First-principles data

MS2 predicts that a neutral N vacancy (site 2 of 8) in Sn3Ge2SiN8 (Pm) (28-atom cell) (remark: doubtful) has a net spin moment of the cell of 0.363 μB and a largest spin moment on one atom of 0.077 μB.
PBE gives Ge_Ga (site 1 of 4) in Ga4Al3PAs6 (R3m) (8.33% Ge) (remark: doubtful) a net spin moment of the cell of 0.250 μB and a largest spin moment on one atom of 0.049 μB.
PBEsol predicts that a neutral Sn vacancy in SiSn (F-43m) (32-atom cell) (remark: doubtful: the moment doesn't fit the electron count, so bands are partly filled on this k-mesh) has a net spin moment of the cell of 0.506 μB and a largest spin moment on one atom of 0.026 μB.
PBE predicts that In_Zn in ZnGa2Se4 (zinc selenogallate) (I-4) (under +3% of biaxial strain in the (001) plane, 1 in 5) (remark: doubtful) has a net spin moment of the cell of 0.249 μB and a largest spin moment on one atom of 0.053 μB.
PBE+D3(BJ) gives v_Sr^{×} in rock-salt strontium monoxide (Fm-3m) (32-atom cell) a net spin moment of the cell of 1.998 μB and a largest spin moment on one atom of 0.197 μB.
rSCAN predicts that Zr_Ta in cubic Laves phase TaCo2 (1 in 8) (remark: doubtful) has a net spin moment of the cell of 23.21 μB.
PBE gives a neutral Ti interstitial in TiP2S6 (Fdd2) (36-atom cell) a net spin moment of the cell of 1.904 μB and a largest spin moment on one atom of 1.012 μB.
r2SCAN+rVV10 predicts that In_Ge (site 2 of 3) in Ge3BrI5 (P3m1) (8.33% In) (remark: doubtful: the moment doesn't fit the electron count, so bands are partly filled on this k-mesh) has a net spin moment of the cell of 0.778 μB and a largest spin moment on one atom of 0.239 μB.
PBE predicts that Bi substituting for Sn in SnGeO4 (Pmn21) (1 in 4) (remark: doubtful) has a net spin moment of the cell of 0.125 μB and a largest spin moment on one atom of 0.026 μB.
PBEsol gives Al substituting for Si (site 6 of 6) in TiSi6C7 (R3m) (16.7% Al) (remark: doubtful) a net spin moment of the cell of 0.291 μB and a largest spin moment on one atom of 0.123 μB.
PBE predicts that Nb_Ti in ilmenite cobalt titanium trioxide (1 in 8) has a net spin moment of the cell of 23 μB and a largest spin moment on one atom of 2.398 μB.
r2SCAN predicts that Cl_O in normal spinel dimagnesium titanate (12.5% Cl) has a net spin moment of the cell of 1 μB and a largest spin moment on one atom of 0.367 μB.
PBEsol gives Na_Nb^{×} in ordered NaTa0.5Nb0.5O3 (R-3) (40-atom cell) a net spin moment of the cell of 4 μB and a largest spin moment on one atom of 0.378 μB.
PBE predicts that Ti_In (4-fold site) in In2CS (P3m1) (under +1% of biaxial strain in the (0001) plane (on the ordered crystal's own axes), 1 in 18) (remark: doubtful) has a net spin moment of the cell of 0.926 μB.
r2SCAN0 predicts that v_Zn^{×} in ZnMn2O4 (zinc manganese oxide) (I41/amd) (28-atom cell) (remark: not the ground state) has a net spin moment of the cell of 26 μB and a largest spin moment on one atom of 3.817 μB.
PBEsol predicts that Al_Ni in BaNiS2 (P4/nmm) (25% Al) (remark: doubtful) has a net spin moment of the cell of 1.077 μB and a largest spin moment on one atom of 0.250 μB.